Computed values

Q: What does HSE06@PBE give for zinc-blende cadmium sulfide (-1.5% (111) biaxial strain)?
A: The calculated energy band gap is 2.01 eV.
When unstrained CdS (cubic, F-43m) is measured, the band gap is 2.5 eV (298 K).

Q: What does HSE06@PBE give for CdAs2 (I4122) (at 1 GPa)?
A: The calculated energy band gap is 0.91 eV.
In the lab, CdAs2 (I4122) at ambient pressure shows a band gap of 1.0 eV (approximate value, crystalline).

Q: What does GLLB-SC give for α-germanium telluride (R3m) (+2% biaxial strain parallel to (0001), zero out-of-plane strain)?
A: The calculated energy band gap is 1.07 eV.
In experiments on unstrained GeTe (R3m), the optical gap is 0.5 eV.

Task: estimate the GW (G₀W₀@PBE) result for ScInN₂ (R3̄m).
Answer: calculated energy band gap 3.00 eV

Task: estimate the GW (G₀W₀@PBE) result for BeHgS₂ (R3m) ([0001] axis strained uniaxially by +3.6%).
Answer: calculated energy band gap 1.23 eV

Q: What does DFT-r2SCAN give for rock-salt sodium chloride (Fm3̄m)?
A: The calculated energy band gap is 6.05 eV.
Measurements on it find a band gap of 8.8 eV (cubic).

Task: estimate the HSE06+D3(BJ) result for Al₃PAs₂ (P3m1) (-1% (101̄0) biaxial strain).
Answer: calculated energy band gap 1.98 eV

Task: estimate the PBE0 result for AlBP2 (P-4m2) (-1% uniaxial strain along [100]).
Answer: calculated energy band gap 1.96 eV